{"formula": "[WF5(OH)]⁻(aq)", "case": "octahedral coordination, spin doublet", "xc": "B3LYP-D4/C-PCM with no outer waters", "shortest bonded W–F distance [angstrom]": 1.889, "longest W–F bond distance [angstrom]": 1.978, "d(W–OH) [angstrom]": 1.923}